Calculated properties

RbNa2 (space group Fd-3m), neutral Na vacancy
functional: r2SCAN meta-GGA
vacancy formation energy of the most electronegative element: 0.30 eV
total magnetic moment change ΔM upon vacancy formation: 0.00 Bohr magnetons

NaLiCaI4 (space group P2/m)
functional: HSE06 hybrid DFT
calculated VBM–CBM gap: 4.86 eV